Calculated properties

AuCa$_3$N in #221, structure optimized with r2SCAN by PBEsol + Boltzmann transport with a constant mean free path (remark: the same calculation in r2SCAN missed its lab check; the mean Hall coefficient's sign depends on the scattering that is assumed) => low-field Hall coefficient R$_0$ at T = 295 K -1.52 ×10⁻¹⁰ m³/C
elementary step CCHCHCHC(C)CHC* → CCHC(C)CHCHCC* + H* on CN-covered Ru(0001) with 2.0 preadsorbed CN per nm², simulation cell of 1.02 nm² in the surface plane by harmonic transition-state theory on optB88-vdW//rev-vdW-DF2 (remark: the same calculation in rev-vdW-DF2 missed its lab check on clean surfaces' barriers) => log10 of the forward rate constant in s⁻¹ at 200 °C -1.6, log10 of the forward rate constant in s⁻¹ at 300 °C 1.1, log10 of the forward rate constant in s⁻¹ at 400 °C 3.0, log10 of the reverse rate constant in s⁻¹ at 300 °C, per site at unit coverages 4.1
hexagonal lanthanum oxide, H in an interstitial position, N↑ − N↓ equivalent to 1 μB at q = 0 and 0 μB at q = -1, higher-lying local minimum at q = 0 by HSE06 hybrid DFT (remark: one charge is never the lowest (negative U)) => acceptor ionization energy (0/−) 1.71 eV, acceptor level (0/−) below E$_c$ 3.53 eV
CF4 adsorbed on bare α-Al2O3(0001), coverage 0.73 per nm², intact by RPBE-D3//r2SCAN+rVV10 (remark: not checked against measurements) => electronic adsorption energy ΔE$_{ads}$, exothermic negative -0.21 eV
one Sr adatom on unsupported graphene with a tri-vacancy by RPBE on r2SCAN+rVV10 geometries (remark: the same calculation in r2SCAN+rVV10 missed its lab check) => binding energy at the most stable site, relative to the free atom (positive = bound) 3.60 eV, energy of the lowest-energy site referenced to the adatom on the pristine sheet -3.24 eV
β-Si$_3$N$_4$(0001) with surface group densities of 6.0 nm⁻² for OH and 6.0 nm⁻² for NH, etch step (*N)2(*NH)SiF + H2O(g) → (*N)(*NH)SiF(OH) + *NH (H2O breaking the Si-N back bond (to *N)), periodic slab with a lateral area of 1.50 nm² by rev-vdW-DF2//r2SCAN+rVV10 (remark: r2SCAN+rVV10 missed its lab check on barriers; a higher saddle may lie on the way; the saddle covers only a later part of the step; the saddle may be that of another motion; the surface is metastable, as it has a lower form) => reaction barrier measured from the adsorbed initial state 1.70 eV, ΔE$_{TS}$ vs. isolated reactants 1.19 eV
underdense amorphous InGaZnO$_4$ of density 4.75 g/cm³, O atom (bonded to 1 Ga and 2 Zn; 3.73 Å from the defect) at interstitial H (charge -1; as a hydroxyl; nearest metals Ga at 2.4 Å, Ga at 2.5 Å, Zn at 2.5 Å, Zn at 3.2 Å and In at 3.4 Å) by HSE06 on r2SCAN geometries (remark: such values missed their lab check; a learned potential made the glass; metals trap two of the electrons, and in HSE06 such forms are almost never as stable as charge +1; includes a lasting rearrangement of the glass) => oxygen-17 quadrupolar coupling C_Q 5.67 MHz
bare C54-phase TiSi$_2$(001), reaction MoCp2H2 → C10H11Mo* + H* (by C-H scission, with further changes of bonds; MoCp2H2 = bis(cyclopentadienyl)dihydridomolybdenum), lateral cell area: 1.57 nm² by r2SCAN+rVV10 (remark: the slab has a lower form) => C–H separation at the saddle point for the bond that breaks 1.56 angstrom, lower bound on ν$_{imag}$ of the transition state 957 cm⁻¹
silicon (Si) in #227, boron replacing silicon at the Shockley partial of 30° character, Burgers vector 1/6⟨112⟩, line along ⟨110⟩, glide plane (111), core structure: glide set, with its core atoms paired along the line, one defect per 15.4 Å of line by dielectric-dependent r2SCAN hybrid on r2SCAN geometries (remark: the same calculation in r2SCAN missed its lab check) => dislocation binding energy of the defect with charge -1, positive if attractive 0.26 eV
HF-treated amorphous HfO$_2$ with 6.7 HF/nm² adsorbed on a surface that started with 6.7 OH/nm², reaction HF(g) → HF(surface, split or whole), lateral cell area of 1.20 nm² by r2SCAN+rVV10 (remark: not checked against measurements; a rebuilt layer, which a real surface needn't reach; one patch of a glass that a learned potential made) => mean energy of reaction for building up this coverage from zero -1.45 eV, avg. reaction energy, initial coverage 5.0 nm⁻², final coverage as stated -1.35 eV
gas-phase reaction [TiH4]2 → 2 TiH4 by a collision-limit estimate on r2SCAN-D4//PBE0-D3(BJ) (remark: not checked against measurements) => log10 of the upper-bound first-order rate constant (s⁻¹) in the high-pressure limit at 200 °C -4.9, log10 of the upper-bound first-order rate constant (s⁻¹) in the high-pressure limit at 300 °C -1.2, log10 of the upper-bound first-order rate constant (s⁻¹) in the high-pressure limit at 400 °C 1.4
addition channel of the gas-phase OsO$_4$ + H$_2$ reaction leading to OsH(O)$_3$(OH) by CCSD(T)//ωB97X-D3(BJ) (remark: not checked against measurements; its basis overbinds saddles with such heavy atoms, so the barrier is probably too low) => H(TS) − H(separated reactants) at 298 K on the singlet (S = 0) surface 221.9 kJ/mol
α-cristobalite SiO2(101) with 4.9 single silanols per nm², reaction O-SiMe3* + OH → O-SiMe2(OH)* + Me (ligand's substitution by a radical; following O-H* + SiMe3(NMe2) → O-SiMe3* + HNMe2; the grafted Si is bonded to one O of the surface), 1.63 nm² cell by rev-vdW-DF2//r2SCAN+rVV10 (remark: not checked against measurements; a barrierless path may exist; other bonds change too) => activation energy from an intermediate 1.19 eV, energy of the transition state above the separated reactants -0.19 eV, reverse activation energy from an intermediate 1.84 eV
titanium nitride (TiN) in #225, bound S–vacancy pair, with the vacancy on the Ti site,, S adjacent to 2 N by r2SCAN meta-GGA => d$_{min}$(S-N) 1.68 angstrom, d(S–V_Ti) with the vacancy at the nearest ideal Ti site 0.95 angstrom
nickel monosilicide (NiSi) in #62, substitutional Zn impurity at the Si site by r2SCAN meta-GGA => QTAIM atomic charge q(Zn) 0.33 e, Zn magnetic moment 0.0 μB, Ω$_{rel}$ 1.2 Å3, d$_{min}$(Zn-Ni) 2.38 angstrom, d$_{min}$(Zn-Si) 2.65 angstrom
Al$_2$O$_3$ on In$_{0.5}$Ga$_{0.5}$As(001) with As termination, As atom (bonded to 1 Al at 2.44 Å, 1 As at 2.49 Å, 1 Ga at 2.59 Å and 1 In at 2.70 Å; 4.8 Å from the defect's centre; 1.1 Å into the In0.5Ga0.5As from the interface) at a regular As-As bond with added H (charge +1; 1.4 Å into the In0.5Ga0.5As from the interface) in a stack by HSE06 hybrid DFT (remark: one small model of the interface; the alloy is an ordered stand-in) => q$_{IAO}$(As) in the ground state -0.14 e
fcc Cu(100) under a thin melt-quenched Ta layer, layer of 26 atoms per nm², mean of 2 samples, 102 Å² surface cell by PBEsol + Boltzmann transport (remark: the same calculation in r2SCAN missed its lab check; a learned potential made the layer; so thin a layer can crystallize, which makes the result depend on the cell) => drift-momentum loss fraction 1 − p on electron scattering (specular = 0) 0.983, (ρ$_{film}$ − ρ$_0$)·t/2 for a thick film with two identical surfaces 11.27 μΩ cm nm
dissociative electron ionisation of an isolated WCl$_4$Br molecule into WCl$_3$Br⁺, atomic chlorine and 2 outgoing electrons by ωB97M-V//ωB97X-D3(BJ) (remark: not checked against measurements) => thermochemical threshold E$_{th}$(0 K) 10.81 eV
bixbyite indium oxide, vacancy-Zn pair (V$_\text{In}$–Zn$_\text{In}$), charge -1, spin 1/2, on the In site with 6 O at a mean 2.18 Å and the In site with 6 O at a mean 2.19 Å, about C1 symmetry, nucleus: Zn with 5 O at 2.04 to 2.17 Å, part of the defect, 2.73 Å from the atom with the most spin by PBEsol on HSE06 geometries => zinc-67 nuclear quadrupole coupling constant (NQCC) 16.5 MHz, net spin within the atom's Voronoi cell 0.002 electrons
adsorbed methanol (MeOH) on the bare (110) facet of RuAl, adsorbed as the whole molecule, 1.00 per square nanometre by r2SCAN+rVV10 => closest bonding distance of adsorbate O to surface Ru 2.26 angstrom, largest Δr(C–O) upon adsorption 0.017 angstrom, largest Δr(C–H) upon adsorption -0.006 angstrom, largest Δr(O–H) upon adsorption 0.005 angstrom
amorphous 5:1:3 indium-gallium-zinc oxide, O atom (of a hydroxyl; neighbours Zn at 2.04 Å (which has 4 O), Zn at 2.11 Å (4 O), In at 2.30 Å (5 O); H at 0.991 Å; 0.99 Å from the defect) at an O vacancy holding two H (charge +2; as one H on metal and a hydroxyl; the missing O was bonded to 2 In and 1 Zn; nearest metals In at 2.0 Å, In at 2.1 Å, Zn at 2.3 Å, In at 3.2 Å and Zn at 3.3 Å) by LAK ΔSCF on r2SCAN geometries (remark: a learned potential made the glass; without the cell's charged background, about 0.2 eV higher per unit of positive charge) => O 1s core-level binding energy shift relative to the O average in the defect-free film 1.60 eV
ZrO$_2$:(Sc,V) in the polar Pca2₁ phase, on 6.25% and 6.25% of cation sites respectively, fully relaxed, single Zr$_{28}$Sc$_2$V$_2$O$_{64}$ SQS by r2SCAN+rVV10 (remark: not checked against measurements) => ⟨ε$_∞$⟩ 5.21
oxidation of the Ge–Si bond in the SiGe cluster model Ge(SiH$_3$)(OH)$_2$-SiH$_3$ by Br$_2$ in aqueous solution, 3 extra explicit waters, c(etchant) = 1 mol/L, oxidation in one step by ωB97M-V/SMD//B3LYP-D4 (remark: this method missed its lab check; ωB97M-V's barriers for Ge and SiGe are far above those from measured etch rates) => maximum Gibbs energy rise from the reactants or any minimum to a later transition state at 25 °C 89.2 kJ/mol, log10 of the Eyring rate constant per bond (s⁻¹) at 25 °C and 1 M etchant -2.8, log10 k$_{Eyring}$ (second order, per bond, k in L mol⁻¹ s⁻¹, dilute limit, 25 °C) -2.8
SiGe (space group F-43m) doped with B to 1.5×10²¹ cm⁻³ (6.25% substitution of Si), ordered alloy, neutral dopants in a periodic supercell, undoped r2SCAN lattice parameters, without SOC by HSE06 on r2SCAN geometries (remark: not checked against measurements) => E$_V$ − E$_F$ (undoped host with the same number of holes in jellium) 0.450 eV
Rh3In2S2 in R-3m, r2SCAN structure by PBEsol + Boltzmann transport with a constant mean free path (remark: the same calculation in r2SCAN missed its lab check) => apparent charge-carrier density from the modulus of the mean Hall constant at 295 K 1.26 ×10²² cm⁻³, Hall mobility at 295 K normalized to a 1 nm mean free path 2.48 cm2/V·s
O-substituted wurtzite Al$_{0.75}$Sc$_{0.25}$N (anion-site fraction 6.25%) with compensating cation vacancies (cation-site fraction 2.08%), (0001)-oriented film at 0% biaxial strain, single Al$_{35}$Sc$_{12}$N$_{45}$O$_3$ special quasirandom structure by r2SCAN meta-GGA (remark: not checked against measurements) => longitudinal wave velocity along the c axis at constant electric displacement 9.37 km s⁻¹
magnesium aluminate spinel, substitutional Cr impurity at the Mg site by HSE06 hybrid DFT (remark: less sure for a partly filled d or f shell; a charge may not be stable; the carriers may be the host's own; the host's gap may be too narrow; this method missed its lab check) => triple donor level (3+/2+) above E$_v$ 0.05 eV, triple donor level (3+/2+) below E$_c$ 7.13 eV
enol form of acetylacetone adsorbed on the clean AlN(10-10) surface, adsorbed as the whole molecule, 1.08 per square nanometre by rev-vdW-DF2//r2SCAN+rVV10 (remark: not checked against measurements; at best metastable, as a reacted form is lower in r2SCAN+rVV10) => electronic adsorption energy ΔE$_{ads}$, exothermic negative -2.97 eV
amorphous In-Ga-Zn oxide (In:Ga:Zn = 1:3:2), Zn atom (bonded to 4 O; 2.69 Å from the defect) at interstitial H (charge +1; as a hydroxyl; nearest metals Ga at 2.5 Å, Zn at 2.6 Å, Zn at 2.6 Å, Zn at 2.7 Å and Zn at 2.7 Å) by r2SCAN meta-GGA (remark: not checked against measurements; a learned potential made the glass; without the cell's charged background, about 0.2 eV higher per unit of positive charge; with the core hole its sign may differ) => initial-state ΔBE(Zn 1s) vs. the Zn mean in the defect-free film 0.74 eV, initial-state contribution to the Zn 1s binding energy shift, referenced to the same atom with no defect present 0.23 eV
4H-silicon carbide, substitutional Be impurity at the Si site, 4H structure, h site of the Si sublattice, defect charge -2, scattering by free carriers omitted, mean over directions by HSE06 (partly with r2SCAN force constants) + T-matrix and Boltzmann transport (remark: the same calculation in r2SCAN missed its lab check on dopants that give free carriers; the defect's scattering is probably a little low; the change in the bonds probably reaches beyond the atoms calculated) => κ$_{ph}$ (T = 300 K, n$_{def}$ = 1 × 10¹⁷ cm⁻³) 471 W/m-K, lattice component of the thermal conductivity at 300 K with 1 × 10¹⁸ defects per cm³ 470 W/m-K, phonon contribution to the thermal conductivity at 300 K with 1 × 10¹⁹ defects per cm³ 455 W/m-K, phononic thermal conductivity at 300 K with 1 × 10²⁰ defects per cubic centimeter 366 W/m-K, k$_L$ (300 K, defect conc. 1e21 cm⁻³) 191 W/m-K
H⁺ release from aqueous [VO$_2$(H$_3$PO$_4$)(H$_2$O)$_3$]⁺ to form dissolved [VO$_2$(H$_2$PO$_4$)(H$_2$O)$_3$], ligand, in any protonation state: phosphate by PBE0-D3(BJ)/SMD//B3LYP-D4 with no outer waters and a literature proton hydration energy (remark: the same calculation in ωB97M-V/SMD missed its lab check; the method's mean absolute error on like measurements is 4.1 log units) => dissociation constant (pKa, 25 °C) -3.4
glassy Ga$_2$O$_3$, O atom (neighbours Ga at 1.81 Å (which has 4 O), Ga at 1.81 Å (4 O); 2.89 Å from the defect) at an O vacancy (charge 0; the missing O was bonded to 3 Ga; nearest metals Ga at 1.4 Å, Ga at 1.5 Å, Ga at 2.3 Å, Ga at 3.2 Å and Ga at 3.6 Å) by HSE06 on r2SCAN geometries (remark: such values missed their lab check; a learned potential made the glass) => oxygen-17 quadrupolar coupling C_Q 5.43 MHz, asymmetry parameter of the nuclear quadrupole interaction 0.73